Simulation summary

r2SCAN+rVV10 gives the reaction Hf(NMe2)4 → C8H23HfN4* + H* (by C-H scission; Hf(NMe2)4 = tetrakis(dimethylamido)hafnium) at a full inhibitor layer of (dimethylamino)dimethyl(octyl)silane (bound by SiMe2(nOct)(NMe2) → SiC12H28N* + ½ H2; 1.9 per nm²), less one molecule per cell, on bare Ru(0001) surface (lateral cell area: 1.57 nm²) (remark: an unconfirmed saddle; the inhibitors move aside, over an unknown barrier; the reference layer relaxed to a lower form) a net Bader charge of the reacting Ru atom at the TS of 0.06 e, a net Bader charge of the reacting C atom at the TS of 0.32 e and a net Bader charge of the reacting H atom at the TS of -0.13 e.